Simulation summary

* pair of neutral Be and Rh atoms in vacuum, lowest potential curve found, separated-atom asymptote set to zero: scalar-relativistic PBE0 (remark: not checked against measurements) interaction energy at a separation of 0.125 Å 8311.1 eV, interaction energy at a separation of 0.15 Å 6015.1 eV, interaction energy at a separation of 0.2 Å 3538.1 eV, interaction energy at a separation of 0.25 Å 2289.2 eV, interaction energy at a separation of 0.3 Å 1530.2 eV, interaction energy at a separation of 0.35 Å 1044.3 eV